DFT results

MgCd3STe3 in Pm was studied in MACE-MPA-0 (machine-learned potential), where its V/N equals 33.3 Å3/atom.
Within PET-OMat-S (machine-learned potential), GaB2N2P in I-4m2 (+1.2% equibiaxial strain in (001)) is found to have a lowest optical-branch frequency at the BZ center (negative for an imaginary mode) of 217.9 1/cm.
Within rev-vdW-DF2, In2BP3 in I-4m2 (remark: doubtful: the gap is so narrow that the bands may be inverted) is found to have a directional harmonic mean hole mass ⟨1/mh*⟩⁻¹ of 0.124 m_0.
YNiHgGe2 in I-4m2 (+1.5% biaxial strain in the (001) plane) was studied in HISS (remark: without LO-TO splitting), where its highest phonon wavenumber at q = 0 (without LO–TO splitting) equals 289 1/cm.